When an O atom (bonded to 2 In and 1 Ga; 3.84 Å from the defect) at interstitial H (charge -1; as H on metal; nearest metals Ga at 1.6 Å, Zn at 3.0 Å, In at 3.0 Å, Zn at 3.1 Å and Ga at 3.2 Å) in InGaZnO4 (amorphous, quench rate = 270 K/ps) is calculated with r²SCAN (remark: such values missed their lab check; a learned potential made the glass; usually not the lowest form at this charge; includes a lasting rearrangement of the glass), the quadrupole coupling C_Q of ¹⁷O is 6.09 MHz and the field-gradient asymmetry η is 0.27. We ran r2SCAN on r2SCAN+rVV10 geometries on a Cl atom (bonded to Ta; one of 5 alike) of intact adsorbed TaCl5 on dried amorphous SiO2, with strained, exposed Si and 1.4 free OH per nm² (coverage 0.69 per nm²) (remark: one small patch, and a learned potential made the glass; the surface is metastable, as it has a lower form; at best metastable, as a reacted form is lower; a bond of the surface opens) and found that its Bader charge of Cl (ground state) is -0.53 e, its Bader charge of Cl (with the core hole, counting its charge) is 0.10 e, its adsorbate's gain of Bader electrons with the core hole (which overstates the charge transfer) is 0.15 and its range of the initial-state Cl 2p3/2 shifts over the like atoms (highest less lowest) is 0.18 eV. When the O-O pair (O_i–O_i) in β-trisilicon tetranitride (P6_3/m) (charge 0, C1 symmetry, local vibrational mode: the highest of 2 found about its light atoms, mainly a stretch of N-N) is calculated with PBEsol at r2SCAN's lattice (remark: further local modes may be missing), the harmonic wavenumber is 1561 cm-1. When the reaction OH(surface) + HF(g) → F(surface) + H2O(g) on hydroxylated α-Al2O3(0001) at 15.3 bridging OH per 100 Å², after replacing 0.7 OH per 100 Å² by F (simulation cell with a 1.37 nm² cross-section parallel to the surface) is calculated with RPBE//r2SCAN+rVV10 (remark: not checked against measurements), the mean reaction energy (from zero up to this coverage) is -0.82 eV. We ran CCSD(T)//ωB97X-D3(BJ) on the gas-phase ion-pair formation e⁻ + GaMe(iBu) → GaMe⁺ + iBu⁻ + e⁻ (remark: not checked against measurements) and found that its thermochemical threshold energy at 0 K is 9.06 eV. We ran TASK on a stack of amorphous Al2O3 on bixbyite In2O3(001) (interface (1)) (remark: one small model of the interface; the same calculation in HSE06 missed its lab check) and found that its valence band offset (VBM of bixbyite In2O3 less that of amorphous Al2O3) is 0.13 eV and its conduction band offset (CBM of amorphous Al2O3 less that of bixbyite In2O3) is 3.32 eV. When the reaction Ti(NH2)I4* → Ti(HI)(NH)I3* on N/Ti-terminated TiN(100) is calculated with r2SCAN+rVV10//rev-vdW-DF2 (remark: this method puts whole depositions too far uphill), the reaction energy (each species adsorbed separately) is 1.11 eV. When V_O near the orthorhombic Hf0.5Zr0.5O2(100)/amorphous SiO2 interface (0.3 Å into the orthorhombic Hf0.5Zr0.5O2 from interface 1, total charge 0, reaction: the O vacancy + H2 → 2 H on its cations) is calculated with RPBE (remark: one path at one site in one model; the bonds that change differ from those named; not checked against measurements), the reverse barrier is 1.66 eV. When a Zn atom (bonded to 5 O; to 4 O without the defect; 3.55 Å from the defect) at an O vacancy (charge +2; the missing O was bonded to 2 In, 1 Ga and 1 Zn; nearest metals Zn at 1.8 Å, Ga at 2.5 Å, In at 2.6 Å, In at 2.7 Å and Zn at 3.5 Å) in a-In–Ga–Zn–O with cation ratio In:Ga:Zn = 4:2:3 is calculated with r²SCAN (remark: not checked against measurements; a learned potential made the glass; the structure isn't a minimum in HSE06; without the cell's charged background, about 0.2 eV higher per unit of positive charge; with the core hole its sign may differ), the initial-state Zn 1s binding-energy shift (relative to its element's mean in the defect-free film) is 0.08 eV and the initial-state Zn 1s binding-energy shift (relative to the same atom without the defect) is 0.06 eV. When one hydrogen atom incorporated on the nickel sublattice of NiAl at 4.2 Å below the Al/Ni-terminated (110) face (H sits at the side of the vacancy, whose formation is included) is calculated with r2SCAN+rVV10 on rescaled rev-vdW-DF2 geometries (remark: the same calculation in rev-vdW-DF2 missed its lab check on pure metals), the substitution energy (H taken from gaseous ½ H2, Ni returned to ferromagnetic solid Ni) is 1.44 eV. When the gas-phase reaction IrCp(vtms)(CO) → IrCp(CO) + SiMe3(vinyl) (vtms: vinyltrimethylsilane) is calculated with r2SCAN-D4//PBE0-D3(BJ) (remark: not checked against measurements; a ground state's spin is unsure), the bond dissociation enthalpy at 298 K is 250.7 kJ/mol. We ran r2SCAN+rVV10 on the etch step (*NH)2(*O)SiF + HF(g) + H2O(g) → (*NH)(*O)SiF2 + *NH2 + H2O(g) (HF breaking the Si-N back bond, with H2O as the proton's relay) on amorphous Si2N2O terminated with 1.7 NH2, 3.4 OH and 3.4 NH groups per nm² (Si site with initial bond lengths Si–F 1.59 Å, Si–O 1.64 Å, Si–N 1.69 and 1.71 Å, 1.71 Å bond cleaved, 1.18 nm² cell) (remark: one patch of a glass that a learned potential made; one site of one small amorphous model; the surface is metastable, as it has a lower form) and found that its zero-point correction to the activation barrier (from the adsorbed state) is -0.04 eV, its zero-point correction to the transition-state energy (relative to the separated reactants) is 0.18 eV and its zero-point correction to the co-adsorption energy of both molecules before reaction is 0.21 eV. We ran optB88-vdW//rev-vdW-DF2 on adsorbed RuH2(PF3)3 on Al-terminated RuAl(100) (remark: the same calculation in rev-vdW-DF2 missed its lab check) and found that its formation energy (against Ru(s), HF(g), PH3(g) and H2(g)) is -8.08 eV. We ran RPBE on Rh (metallic rhodium) (Fm-3m) (shear plane (111), shear direction [11-2], constant isotropic confining pressure 8 GPa, all other stresses relaxed, stress and strain zeroed after pressurization) (remark: not checked against measurements) and found that its ideal shear strength (first peak of the true stress) is 12.5 GPa and its engineering shear strain at the peak stress is 15.4 %. We ran PBEsol on r2SCAN+rVV10 geometries on an unsupported 6-cation-layer ZrO2 (001) slab cleaved from the antipolar Pbca phase (indexed in a 10.1 × 5.3 × 5.1 Å basis, double-sided H2O adsorption, 5 per side per 53 Å² cell) (remark: not checked against measurements) and found that its energy relative to the bulk monoclinic (P21/c) phase and free H2O at 0 K is -88.4 meV per cation and its energy of the crystal that it was cut from relative to the bulk monoclinic (P21/c) phase is 41.0 meV per cation. We ran rev-vdW-DF2 on an adlayer of CH2CHCHCH2 on Ru(0001) (1.02 nm² cell) (remark: a forced packing, past saturation) and found that its mean adsorption energy per adsorbate (negative if bound) (4.9 per nm²) is -1.12 eV.